Simulation summary

Calculations on the ligand exchange [Hg(H2O)6]²⁺ + C5H7O2⁻ ⇄ [Hg(C5H7O2)(H2O)]⁺ + 5 H2O in aqueous medium (ligand, in any protonation state: acetylacetonate) with PBE0-D3(BJ)/SMD//B3LYP-D4 with no outer waters (remark: the same calculation in ωB97M-V/SMD missed its lab check; the method's mean absolute error on like measurements is 8.8 log units) yield a common logarithm of the equilibrium binding constant at 25 °C of 23.4.

With PBE0-D3(BJ)/SMD//B3LYP-D4 with no outer waters, we obtain for [Fe(C2H7NO)(H2O)5]³⁺(aq) + C2H7NO(aq) ⇌ [Fe(C2H8NO)2(OH)2(H2O)2]³⁺(aq) + H2O (ligand, in any protonation state: ethanolamine) (remark: the same calculation in ωB97M-V/SMD missed its lab check; the method's mean absolute error on like measurements is 8.8 log units) a common logarithm of the equilibrium binding constant at 25 °C of 9.1.

Calculations on the formation of [Al(HO2)2(H2O)4]⁺ from [Al(HO2)(H2O)5]²⁺ and HO2⁻ with release of H2O in aqueous solution (ligand, in any protonation state: peroxide) with ωB97M-V/SMD//B3LYP-D4 with 12 explicit outer waters plus a DLPNO-CCSD(T) correction found without them (remark: the same calculation in ωB97M-V/SMD missed its lab check; the method's mean absolute error on like measurements is 2.3 log units) yield a common logarithm of the equilibrium binding constant at 25 °C of 3.6.

With ωB97M-V/SMD//B3LYP-D4 with 12 explicit outer waters, we obtain for ligand substitution in water (C4H4O5²⁻ + [Ru(H2O)6]³⁺ ⇌ [Ru(C4H4O5)(H2O)4]⁺ + 2 H2O) (ligand, in any protonation state: L-malate) (remark: this method missed its lab check; the method's mean absolute error on like measurements is 1.8 log units) a common logarithm of the equilibrium binding constant at 25 °C of 11.2 and a ΔrG° at 25 °C of -63.9 kJ/mol.

Calculations on [Ni(H2O)6]^2+ + C2H4N4 <=> [Ni(C2H4N4)(H2O)5]^2+ + H2O (aqueous) (ligand, in any protonation state: 3-amino-1,2,4-triazole) with ωB97M-V/C-PCM//B3LYP-D4 with no outer waters (remark: the same calculation in ωB97M-V/SMD missed its lab check) yield a common logarithm of the equilibrium binding constant at 25 °C of 5.0.

With r2SCAN-D4/SMD//B3LYP-D4 with no outer waters, we obtain for the aqueous equilibrium [Ca(H2O)9]²⁺ + H3SiO4⁻ ⇌ [Ca(H3SiO4)(H2O)6]⁺ + 3 H2O (ligand, in any protonation state: silicate) (remark: the same calculation in ωB97M-V/SMD missed its lab check; the method's mean absolute error on like measurements is 8.8 log units) a common logarithm of the equilibrium binding constant at 25 °C of 9.4.

Calculations on [Fe(H2O)6]³⁺(aq) + C6H5N3(aq) ⇌ [Fe(C6H5N3)(H2O)5]³⁺(aq) + H2O (ligand, in any protonation state: benzotriazole) with r2SCAN-D4/SMD//B3LYP-D4 with no outer waters (remark: the same calculation in ωB97M-V/SMD missed its lab check; the method's mean absolute error on like measurements is 8.8 log units) yield a common logarithm of the equilibrium binding constant at 25 °C of 1.4.

With r2SCAN-D4/SMD//B3LYP-D4 with 12 explicit outer waters, we obtain for [CoCl(H2O)5]+ + Cl- = [CoCl2(H2O)4] + H2O (aqueous) (remark: the same calculation in ωB97M-V/SMD missed its lab check; the method's mean absolute error on like measurements is 1.9 log units) a common logarithm of the equilibrium binding constant at 25 °C of -1.8.

Calculations on [Co(H2O)6]^3+ + C6H4N3^- <=> [Co(C6H4N3)(H2O)5]^2+ + H2O (aqueous) (ligand, in any protonation state: benzotriazole) with PBE0-D3(BJ)/SMD//B3LYP-D4 with 12 explicit outer waters (remark: the same calculation in ωB97M-V/SMD missed its lab check; the method's mean absolute error on like measurements is 2.2 log units; a ligand is largely a radical, so the oxidation state is only formal; a species' energy may be somewhat high, as it was relaxed in another filling of its open shell) yield a common logarithm of the equilibrium binding constant at 25 °C of 6.5.

Calculations on the aqueous equilibrium [Fe(H2O)6]²⁺ + CN⁻ ⇌ [Fe(CN)(H2O)5]⁺ + H2O (ligand, in any protonation state: cyanide) with ωB97M-V/SMD//B3LYP-D4 with 12 explicit outer waters (remark: this method missed its lab check; the method's mean absolute error on like measurements is 1.8 log units) yield a common logarithm of the equilibrium binding constant at 25 °C of 5.1 and a ΔrG° at 25 °C of -28.9 kJ/mol.

With LC-ωPBE-D3(BJ)/SMD//B3LYP-D4 with no outer waters, we obtain for the aqueous equilibrium [HfCl2(H2O)5]²⁺ + Cl⁻ ⇌ [HfCl3(H2O)5]⁺ (remark: the same calculation in ωB97M-V/SMD missed its lab check; the method's mean absolute error on like measurements is 8.8 log units) a common logarithm of the equilibrium binding constant at 25 °C of 6.8.

With r2SCAN-D4/SMD//B3LYP-D4 with no outer waters, we obtain for the aqueous equilibrium [Au(H2O)2]⁺ + C3H2O4²⁻ ⇌ [Au(C3H3O4)(OH)]⁻ + H2O (ligand, in any protonation state: malonate) (remark: the same calculation in ωB97M-V/SMD missed its lab check; the method's mean absolute error on like measurements is 8.8 log units) a common logarithm of the equilibrium binding constant at 25 °C of 17.5.

Calculations on the replacement of H2O by F⁻ in aqueous [ScF5(H2O)]²⁻ to form [ScF6]³⁻ with PBE0-D3(BJ)/SMD//B3LYP-D4 with 12 explicit outer waters (remark: the same calculation in ωB97M-V/SMD missed its lab check; the method's mean absolute error on like measurements is 2.2 log units) yield a common logarithm of the equilibrium binding constant at 25 °C of -3.4.

Calculations on the formation of [Mg(H2PO4)(H2O)5]⁺ from [Mg(H2O)6]²⁺ and H2PO4⁻ with release of H2O in aqueous solution (ligand, in any protonation state: phosphate) with PBE0-D3(BJ)/SMD//B3LYP-D4 with 12 explicit outer waters (remark: the same calculation in ωB97M-V/SMD missed its lab check; the method's mean absolute error on like measurements is 2.2 log units) yield a common logarithm of the equilibrium binding constant at 25 °C of 2.1.

Calculations on [CrCl3(H2O)3] + Cl⁻ = [CrCl4(H2O)2]⁻ + H2O in water with PBE0-D3(BJ)/SMD//B3LYP-D4 with no outer waters (remark: the same calculation in ωB97M-V/SMD missed its lab check; the method's mean absolute error on like measurements is 8.8 log units) yield a common logarithm of the equilibrium binding constant at 25 °C of 3.8.

With ωB97M-V/C-PCM//B3LYP-D4 with no outer waters, we obtain for the substitution of H2O in [Co(H2O)6]²⁺ by Cl⁻ to give [CoCl(H2O)5]⁺ in water (remark: the same calculation in ωB97M-V/SMD missed its lab check) a common logarithm of the equilibrium binding constant at 25 °C of 6.4.